First-principles data

Q: What does r2SCAN+rVV10 give for tetragonal ZnBiSb in P41212?
A: The modulus of rigidity (G) is 19 GPa and the modulus of elasticity is 50 GPa.